Simulation summary

compound & case & theory & remark & result \\
\hline
a-InGaZnO₄ cooled at a rate of 3 × 10¹² K/s & O atom (bonded to 2 In and 1 Zn; 2.41 Å from the defect) at an O vacancy holding two H (charge +2; as one H on metal and a hydroxyl; the missing O was bonded to 2 In, 1 Ga and 1 Zn; nearest metals Ga at 1.9 Å, Zn at 2.1 Å, In at 2.3 Å, In at 2.5 Å and Zn at 3.3 Å) & r2SCAN & such values missed their lab check; a learned potential made the glass & electric quadrupole coupling constant C_Q of the O-17 nucleus 6.34 MHz; quadrupolar asymmetry parameter ηQ 0.41 \\
amorphous indium gallium oxide with an atomic In:Ga ratio of 1:2 & O atom (bonded to 1 In and 3 Ga; to 1 In and 2 Ga without the defect; 3.59 Å from the defect) at an O vacancy holding one H (charge -1; as H on metal; the missing O was bonded to 2 In and 2 Ga; nearest metals Ga at 1.9 Å, Ga at 2.4 Å, In at 2.5 Å, In at 2.6 Å and In at 2.7 Å) & HSE06 on r2SCAN geometries & such values missed their lab check; a learned potential made the glass; metals trap two of the electrons, and in HSE06 such forms are almost never as stable as charge +1 & electric quadrupole coupling constant C_Q of the O-17 nucleus -2.39 MHz \\
amorphous InGaZnO_x (In/Ga/Zn molar ratio 2/1/1) & O atom (bonded to 2 Ga and 1 Zn; to 1 In, 1 Ga and 1 Zn without the defect; 2.27 Å from the defect) at an O vacancy holding two H (charge +2; as one H on metal and a hydroxyl; the missing O was bonded to 1 In, 1 Ga and 2 Zn; nearest metals In at 1.8 Å, Zn at 2.0 Å, Zn at 2.2 Å, Ga at 2.4 Å and Zn at 3.6 Å) & LAK on r2SCAN geometries & such values missed their lab check; a learned potential made the glass & electric quadrupole coupling constant C_Q of the O-17 nucleus 3.66 MHz \\
amorphous indium zinc oxide with an atomic In:Zn ratio of 1:1 & O atom (bonded to 1 In and 3 Zn at 1.95 to 2.48 Å), undefected host, quenched structure no. 4 & LAK on r2SCAN geometries & such values missed their lab check; a learned potential made the glass; the sign means little, as η is near 1 & electric quadrupole coupling constant C_Q of the O-17 nucleus -3.86 MHz \\